DFT results

r2SCAN ΔSCF on r2SCAN+rVV10 geometries run on amorphous SiO2 with 4.1 OH per nm², C atom (in C12H34N4Zr; bonded to 3 H and N; one of 4 alike) of reacted Zr(NEtMe)4 (turned into C12H34N4Zr (with H2 from the slab, on O)), coverage 0.69 per nm² (remark: not checked against measurements; one small patch, and a learned potential made the glass; the surface is metastable, as it has a lower form; other products may be lower) finished: C 1s core-level shift with respect to C bound to 3 H and N in gaseous Zr(NEtMe)4 = 0.60 eV, initial-state part of the C 1s shift (relative to C bonded to 3 H and N in gaseous Zr(NEtMe)4) = 1.21 eV, final-state (screening) part of the C 1s shift (relative to C bonded to 3 H and N in gaseous Zr(NEtMe)4) = -0.61 eV
r2SCAN ΔSCF on r2SCAN+rVV10 geometries run on clean Ru(0001), C atom (in C2H3O; bonded to 3 H and C) of reacted MeCHO (split into C2H3O (on Ru) and H (on Ru)), areal coverage of 0.99 per square nanometer (remark: not checked against measurements; other products may be lower) finished: core-level C 1s binding-energy shift (relative to C bonded to 3 H and C in gaseous MeCHO, after adding the adsorbate-free surface's work function) = -2.02 eV, initial-state part of the C 1s shift (relative to C bonded to 3 H and C in gaseous MeCHO, after adding the adsorbate-free surface's work function) = 0.58 eV, final-state (screening) part of the C 1s shift (relative to C bonded to 3 H and C in gaseous MeCHO, after adding the adsorbate-free surface's work function) = -2.60 eV